Calculated properties

Q: What does HSE06 ΔSCF on r²SCAN geometries give for an In atom (with a share of the trapped electrons; neighbours O at 2.11, 2.15, 2.15 and 2.21 Å; nearest metal In at 2.86 Å; 3.98 Å from the defect) at interstitial H (charge -1; as a hydroxyl; nearest metals In at 2.5 Å, In at 2.6 Å, In at 2.8 Å, In at 3.0 Å and In at 3.3 Å) in amorphous In-Ga-O with In:Ga = 3:1 (remark: not checked against measurements; a learned potential made the glass; it may ionize in a larger cell; metals trap two of the electrons, and in HSE06 such forms are almost never as stable as charge +1; without the cell's charged background, about 0.2 eV higher per unit of positive charge)?
A: The In 3d core-level binding energy shift relative to the In average in the defect-free film is -0.28 eV.

Q: What does r²SCAN ΔSCF give for an In atom (neighbours O at 2.04, 2.10, 2.10, 2.21, 2.30 and 2.32 Å; nearest metal Ga at 2.85 Å; 3.93 Å from the defect) at an O vacancy (charge +2; the missing O was bonded to 1 In and 2 Ga; nearest metals Ga at 1.7 Å, Ga at 1.8 Å, In at 2.1 Å, Ga at 2.9 Å and Ga at 3.2 Å) in amorphous In-Ga oxide (In:Ga = 1:1) (remark: not checked against measurements; a learned potential made the glass; includes a lasting rearrangement of the glass; without the cell's charged background, about 0.2 eV higher per unit of positive charge)?
A: The In 3d core-level binding energy shift relative to the In average in the defect-free film is -0.09 eV.

Task: estimate the LAK ΔSCF on r²SCAN geometries result for an In atom (with a share of the trapped electrons; neighbours O at 2.16, 2.19, 2.24 and 2.24 Å; nearest metal In at 3.16 Å; 1.96 Å from the defect) at an O vacancy holding one H (charge -1; as H on metal; the missing O was bonded to 3 In and 1 Zn; nearest metals In at 2.0 Å, In at 2.0 Å, Zn at 2.3 Å, In at 2.7 Å and Zn at 3.2 Å) in amorphous oxide with a metal composition of In:Ga:Zn = 4:2:3 (remark: not checked against measurements; a learned potential made the glass; it may ionize in a larger cell; metals trap two of the electrons, and in HSE06 such forms are almost never as stable as charge +1; without the cell's charged background, about 0.2 eV higher per unit of positive charge).
Answer: In 3d core-level binding energy shift relative to the In average in the defect-free film -0.87 eV

Task: estimate the LAK ΔSCF on r²SCAN geometries result for an In atom (with a share of the trapped electrons; neighbours O at 2.10, 2.30, 2.30, 2.39 and 2.43 Å; nearest metal In at 2.73 Å; 1.76 Å from the defect) at an O vacancy with one H 2.2 Å away (charge -1; as H on metal; the missing O was bonded to 1 Ga and 2 Zn; the metals nearest to the vacant site are In at 1.6 Å, In at 1.8 Å, Ga at 2.5 Å, Zn at 2.6 Å and Zn at 3.2 Å) in amorphous oxide with a metal composition of In:Ga:Zn = 2:1:3 (remark: not checked against measurements; a learned potential made the glass; the structure isn't a minimum in HSE06; metals trap two of the electrons, and in HSE06 such forms are almost never as stable as charge +1; includes a lasting rearrangement of the glass; without the cell's charged background, about 0.2 eV higher per unit of positive charge).
Answer: In 3d core-level binding energy shift relative to the In average in the defect-free film -0.22 eV

Task: estimate the HSE06 ΔSCF on r²SCAN geometries result for an In atom (with a share of the trapped electrons; neighbours O at 2.18, 2.25, 2.25 and 2.26 Å; nearest metal In at 3.08 Å; 1.91 Å from the defect) at an O vacancy with one H 3.8 Å away (charge -1; as H on metal; the missing O was bonded to 3 In; the metals nearest to the vacant site are In at 1.8 Å, In at 1.9 Å, In at 2.2 Å, In at 3.5 Å and In at 3.5 Å) in am-In2O3 (remark: not checked against measurements; a learned potential made the glass; it may ionize in a larger cell; metals trap two of the electrons, and in HSE06 such forms are almost never as stable as charge +1; without the cell's charged background, about 0.2 eV higher per unit of positive charge).
Answer: In 3d core-level binding energy shift relative to the In average in the defect-free film -0.59 eV

Q: What does LAK ΔSCF on r²SCAN geometries give for an In atom (with a share of the trapped electrons; neighbours O at 2.11, 2.13, 2.24 and 2.34 Å; nearest metal Ga at 2.64 Å; 2.55 Å from the defect) at interstitial H (charge -1; as a hydroxyl; nearest metals In at 2.5 Å, Ga at 2.6 Å, In at 2.6 Å, In at 2.7 Å and In at 3.3 Å) in amorphous In-Ga-O with In:Ga = 2:1 (remark: not checked against measurements; a learned potential made the glass; metals trap two of the electrons, and in HSE06 such forms are almost never as stable as charge +1; without the cell's charged background, about 0.2 eV higher per unit of positive charge)?
A: The In 3d core-level binding energy shift relative to the In average in the defect-free film is -0.46 eV.

Task: estimate the r²SCAN ΔSCF result for a random atom in amorphous In-Ga-Zn oxide (In:Ga:Zn = 4:1:1) (defect-free) (remark: not checked against measurements; a learned potential made the glass).
Answer: ΔE_B(In 3d) relative to the In average in the defect-free film (mean of 14 sites) 0.06 eV, In 3d core-level binding energy shift relative to the In average in the defect-free film (minimum over 14 sites) -0.49 eV, In 3d core-level binding energy shift relative to the In average in the defect-free film (maximum over 14 sites) 0.61 eV, 1σ scatter in ΔE_B(In 3d) over 14 sites 0.27 eV, In 3d BE shift vs. the defect-free film's In mean (average of the 5 sites with 5 O as bonded neighbors) 0.12 eV and In 3d BE shift vs. the defect-free film's In mean (average of the 7 sites with 6 O as bonded neighbors) -0.01 eV

Task: estimate the LAK ΔSCF on r²SCAN geometries result for an In atom (neighbours O at 2.07, 2.13, 2.14, 2.16 and 2.26 Å; nearest metal Zn at 3.09 Å; 3.61 Å from the defect) at interstitial H (charge +1; as a hydroxyl; nearest metals In at 2.5 Å, In at 2.6 Å, Zn at 2.6 Å, In at 2.7 Å and Zn at 2.7 Å) in amorphous oxide with a metal composition of In:Ga:Zn = 5:1:3 (remark: not checked against measurements; a learned potential made the glass; without the cell's charged background, about 0.2 eV higher per unit of positive charge).
Answer: In 3d core-level binding energy shift relative to the In average in the defect-free film 0.21 eV

Task: estimate the r²SCAN ΔSCF result for an In atom (neighbours O at 2.02, 2.07, 2.22 and 2.22 Å; H at 1.74 Å; nearest metal Ga at 3.00 Å; 1.74 Å from the defect) at an O vacancy holding one H (charge -1; as H on metal; the missing O was bonded to 3 In; nearest metals In at 1.7 Å, In at 1.8 Å, In at 2.2 Å, Zn at 3.1 Å and In at 3.2 Å) in amorphous InGaZnO4 (remark: not checked against measurements; a learned potential made the glass; it may ionize in a larger cell; metals trap two of the electrons, and in HSE06 such forms are almost never as stable as charge +1; without the cell's charged background, about 0.2 eV higher per unit of positive charge).
Answer: In 3d core-level binding energy shift relative to the In average in the defect-free film -0.60 eV

Task: estimate the LAK ΔSCF on r²SCAN geometries result for an In atom (neighbours O at 2.08, 2.13, 2.18 and 2.29 Å; H at 1.81 Å; nearest metal In at 3.09 Å; 1.81 Å from the defect) at an O vacancy holding one H (charge +1; as H on metal; the missing O was bonded to 3 In and 1 Zn; nearest metals In at 2.0 Å, In at 2.3 Å, Zn at 2.6 Å, In at 2.7 Å and In at 3.6 Å) in amorphous In-Zn-O with In:Zn = 1:3 (remark: not checked against measurements; a learned potential made the glass; without the cell's charged background, about 0.2 eV higher per unit of positive charge).
Answer: In 3d core-level binding energy shift relative to the In average in the defect-free film 0.18 eV

Task: estimate the r²SCAN ΔSCF result for the metal atom (of those within 4 Å) whose 1s level changes most at an O vacancy (charge +2) in amorphous oxide with a metal composition of In:Ga:Zn = 1:4:1 (remark: not checked against measurements; a learned potential made the glass; without the cell's charged background, about 0.2 eV higher per unit of positive charge; some sites include a lasting rearrangement of the glass).
Answer: average In 3d chemical shift at 5 indium sites from the mean indium binding energy in the defect-free film 0.29 eV, minimum In 3d core-level binding-energy shift over 5 In sites (relative to the In mean in the defect-free film) -0.09 eV and In 3d core-level binding energy shift relative to the In average in the defect-free film (maximum over 5 sites where the atom is In) 0.70 eV

Q: What does HSE06 ΔSCF give for an In atom (bonded to 5 O at 2.07 to 2.43 Å; 2.5 Å from the defect's centre; 3.1 Å into the amorphous In2O3 from the interface) at an O vacancy (charge +2; 1.3 Å into the amorphous In2O3 from the interface) in a stack of a-HfO2-coated a-In2O3 (remark: atoms' shifts narrowly missed their lab check; one small model of the interface; includes a wider rearrangement of the stack)?
A: The In 3d chemical shift relative to the same atom in the absence of the defect is 0.70 eV.